Calculated properties

[RPBE on rescaled r2SCAN geometries] tetragonal MoSi2 (I4/mmm), (001) cleavage through a layer of interstitial B, C11b structure, 2.44 B per nm² or 1 per 4 primitive cells of the plane, charge-neutral cell, cleaved between atomic planes 1.33 Å apart, Si-terminated on both sides (remark: not checked against measurements): change in relaxed ideal work of fracture per B atom (energy at the new surface minus that in the bulk, negative if embrittling) = -2.28 eV, relative shift of the relaxed separation work from the pure-crystal value = -20.1 %, relaxed work of separation W_sep (both surfaces combined) = 3.47 J/m²